According to r2SCAN+rVV10, W2TiCoS6 (space group Pmmn) has a density ρ of 6.80 g cm⁻³, an energy above the convex hull of competing phases of 46 meV/atom, a crystal binding energy relative to isolated atoms of 5.50 eV atom⁻¹ and a density of states at the Fermi level of 0.18 per eV per atom.
According to DFT (r2SCAN), Mn2SrAs2 (space group P-3m1) has an E_form of -0.9 eV atom⁻¹.
At the DFT (r2SCAN) level, BeFe2YSi (space group I4mm) shows a V/N of 15 A^3/atom.
At the r2SCAN+rVV10 level, InZrSbO6 (space group P21) shows a total magnetic moment per atom of 0.0 Bohr magnetons per atom.
According to r2SCAN+rVV10, BiGeRuO7 (space group P21) has a largest local moment of 0.33 μ_B, a magnetisation μ0M of 0.00 T and an energetic preference for ferromagnetism over the lowest-lying alternative ordering of -10 meV per magnetic atom.
At the r2SCAN+rVV10 level, SnZrMgO4 (space group C2/m) shows a density ρ of 4.98 g cm⁻³, an energy above the convex hull of competing phases of 125 meV/atom and a crystal binding energy relative to isolated atoms of 6.02 eV atom⁻¹.
According to revTPSS, VTiGe (space group I4/mmm) has a total magnetic moment per atom of 0.0 Bohr magnetons per atom.
According to r2SCAN+rVV10, Y4TiSb5 (space group Pmmn) has a computed energy gap of 0.0 eV.
At the DFT (r2SCAN) level, VRu3Si2 (space group Cmcm) shows a compression modulus of 276 GPa.
At the DFT (r2SCAN) level, CoZr3S6 (space group Pc) shows an E_form of -1.6 eV atom⁻¹.
According to hybrid DFT (HSE06), RaZrF6 (space group Fm-3m) has a computed energy gap of 8.9 eV.
At the r2SCAN+U level, Mo5Os3Na3O24 (space group R3) shows an E_form of -1.7 eV atom⁻¹.
At the r2SCAN+U level, RuFe3O6 (space group Ia-3) shows a density ρ of 5.73 g cm⁻³ and an energy above the convex hull of competing phases of 77 meV/atom.
At the DFT (r2SCAN) level, Co2NbSi (space group Cmcm) shows a density ρ of 7.93 g cm⁻³, an energy above the convex hull of competing phases of 107 meV/atom, a crystal binding energy relative to isolated atoms of 5.55 eV atom⁻¹ and a density of states at the Fermi level of 0.40 per eV per atom.
At the r2SCAN+U level, Sc2NiO4 (space group R-3m) shows an E_form of -3.0 eV atom⁻¹.
According to r2SCAN+rVV10, BiSbSe4 (space group P-1) has a density ρ of 6.48 g cm⁻³, an energy above the convex hull of competing phases of 9 meV/atom and a crystal binding energy relative to isolated atoms of 2.99 eV atom⁻¹.